First-principles data

## La$_7$GaBi$_2$N$_2$ [I4/mmm]
r2SCAN+rVV10 results
E$_f$: -1.13 eV per atom

## K$_2$CdFeF$_6$ [I4/mmm]
r2SCAN+U results
total magnetic moment per atom: 0.00 Bohr magnetons per atom

## Y$_3$Zn$_9$Al$_2$ [Immm]
r2SCAN results
electric field gradient (EFG) V$_{zz}$ at aluminum nuclei: -1.55 ×10²¹ V/m²
electric field gradient asymmetry η at the aluminum nucleus: 0.47
modulus of the aluminum nuclear quadrupole coupling e²Qq/h: 5.49 MHz
frequency of the uppermost Al NQR line: 1.58 MHz

## Ba4Sn3O10 [I4/mmm]
r2SCAN results
elastic modulus c$_{11}$: 248 GPa
elastic modulus c$_{12}$: 74.9 GPa
elastic modulus c$_{13}$: 80.0 GPa
elastic modulus c$_{33}$: 236 GPa
elastic modulus c$_{44}$: 64.3 GPa
elastic modulus c$_{66}$: 88.1 GPa

## Sr2PdPt3 [R-3m]
r2SCAN results
E$_f$: -0.88 eV per atom

## NbRuTe$_2$ [P2$_1$/c]
r2SCAN+rVV10 results
Te 5p electron count per atom (filled states): 4.1
occupied Te 5p band center relative to the Fermi level: -3.54 eV

## FeReF$_6$ [C2/m]
r2SCAN+U shifted to the HSE06 gap results
static refractive index n(0): 1.59
ε$_{inf}$: 2.51
refractive index at 589 nm: 1.61
birefringence in the long-wavelength limit: 0.008
birefringence (λ = 589 nm): 0.009
Abbe value: 37

## La$_2$RuGa$_6$ [Fm$\bar{3}$m]
r2SCAN results
average net Bader charge per La atom: 1.39 e
average net Bader charge per Ru atom: -0.69 e
average net Bader charge per Ga atom: -0.35 e